## amorphous InZnO_x (In/Zn = 1/1), O atom (bonded to 1 In and 2 Zn; 1.90 Å from the defect) at interstitial H (charge +1; as a hydroxyl; nearest metals Zn at 2.3 Å, Zn at 2.3 Å, Zn at 2.6 Å, Zn at 2.9 Å and In at 3.0 Å)
r²SCAN results
remark: such values missed their lab check; a learned potential made the glass
quadrupole coupling C_Q of ¹⁷O: 4.28 MHz
field-gradient asymmetry η: 0.87